DFT results

Calculations on an ordered monolayer of the phosphonic acid C10H6F17O3P (R-PO(OH)2 → RPO3H* + ½ H2, R = 1H,1H,2H,2H-perfluorodecyl) on clean Cu(100) (2.63 molecules per square nanometre, with 1 in the computational cell) with rev-vdW-DF2 yield a number of gauche bonds in the tails of 0 per cell, a mean number of bonds to the surface of 3 per molecule and a mean bond length from the molecule's O to the surface's Cu of 2.16 Å.